First-principles data

| Crystal | System | Theory | Remark | Ratio of line resistance to that of Cu with a 1 nm liner, 10 nm trench | Ratio of line resistance to that of Cu with a 1 nm liner, 20 nm trench | Ratio of line resistance to that of Cu with a 1 nm liner, 50 nm trench |
|---|---|---|---|---|---|---|
| polycrystalline C11b WSi2 interconnect line with no liner | aspect ratio 2, 295 K, diffuse walls, grain length = line width | r2SCAN + a Boltzmann-Landauer line model | not checked against measurements; some of the line model's inputs missed their lab checks; the comparison may favor copper; the grain boundaries' resistance may depend on the cell; the grain boundaries' resistance may not be converged; another form of a grain boundary would change it | 18.4 | 20.3 | 17.5 |
| polycrystalline C54 TiSi2 interconnect line with a 1 nm nonconducting liner | aspect ratio 2, 295 K, diffuse walls, grain length = line width | r2SCAN + a Boltzmann-Landauer line model | not checked against measurements; some of the line model's inputs missed their lab checks; the comparison may favor copper | 4.95 | 5.17 | 5.69 |
| polycrystalline bcc Mo interconnect line with no liner | aspect ratio 2, 295 K, diffuse walls, grain length = line width | r2SCAN + a Boltzmann-Landauer line model | not checked against measurements; some of the line model's inputs missed their lab checks; the comparison may favor copper; the grain boundaries' resistance may not be converged | 1.52 | 2.03 | 2.55 |
| polycrystalline fcc Ag interconnect line with no liner | aspect ratio 2, 295 K, diffuse walls, grain length = line width | r2SCAN + a Boltzmann-Landauer line model | not checked against measurements; some of the line model's inputs missed their lab checks; the comparison may favor copper; the grain boundaries' resistance may not be converged; the grain boundaries' resistance may depend on the cell | 0.765 | 0.949 | 1.04 |
| polycrystalline CsCl-type NiAl interconnect line with no liner | aspect ratio 2, 295 K, diffuse walls, grain length = line width | r2SCAN + a Boltzmann-Landauer line model | not checked against measurements; some of the line model's inputs missed their lab checks; the comparison may favor copper; the grain boundaries' resistance may not be converged; the grain boundaries' resistance may depend on the cell | 1.50 | 2.03 | 2.55 |
| polycrystalline fcc Ir interconnect line with a 1 nm nonconducting liner | aspect ratio 2, 295 K, diffuse walls, grain length = line width | r2SCAN + a Boltzmann-Landauer line model | not checked against measurements; some of the line model's inputs missed their lab checks; the comparison may favor copper; the functionals differ widely on the bulk resistivity | 1.61 | 1.79 | 2.15 |
| a polycrystalline bcc W interconnect line with a 1 nm nonconducting liner | trench twice as deep as wide, 295 K, diffuse walls, grains as long as the conductor is wide | r2SCAN + a Boltzmann-Landauer line model | not checked against measurements; some of the line model's inputs missed their lab checks; the comparison may favor copper | 3.29 | 3.20 | 3.12 |